[DFT-r2SCAN] Ge2NbZr2 (#65): bulk modulus = 143 GPa
[DFT-r2SCAN] Al2CaFLaO5 (#36): energy of formation = -3.54 eV/atom
[DFT-PBEsol] La2Ru2Tm3 (#2) (remark: 4f levels left out): calculated band gap = 0.00 eV
[HSEsol] Hf2N2Te (P42/mmc): net moment = 0.00 μB/atom
[r2SCAN+rVV10] CsKSi2 (I41/acd): volume = 33.4 Å³/atom
[r2SCAN, against HSE06's band edges] radium sulfide (RaS) (#63), K-for-Ra substitution: defect's donor level, below the conduction-band bottom = 2.64 eV, dopant acceptor level above the valence-band top = 0.64 eV, defect's deepest level, from the nearer band edge = 0.64 eV
[DFT-PBEsol] GeNiY (#62): volume = 17.2 Å³/atom
[DFT-r2SCAN] NiHf3S6 (Pnma): volume = 19.9 Å³/atom
[GW (G0W0 from r2SCAN)] Ag3Ge5P6 (#217), start: r²SCAN: calculated band gap = 0.89 eV; vs expt.: band gap = 0.76 eV (single crystal, p-type)
[DFT-r2SCAN] F2O4SbTa (#5): volume = 13.5 Å³/atom
[DFT-r2SCAN] Ba5Nb2O11 (#15): hole self-trapping energy = 0.99 eV, depth of the self-trapped hole's level = 2.07 eV
[DFT-r2SCAN] GdHfLi2Nb20O32 (#1): net moment = 0.00 μB/atom
[r2SCAN+D4] V4O9 (C2/m): calculated band gap = 0.00 eV
[DFT-r2SCAN] PdRe3 (#194), ISPIN = 1: energy of formation = -0.06 eV/atom
[DFT-HSE06] neodymium tantalate (NdTaO4) (#3) (remark: 4f levels left out): calculated least direct gap = 5.97 eV
[r2SCAN+rVV10] GdAgHg6Cd4Te4Se8 (P1), (100) surface: surface energy = 0.26 J/m2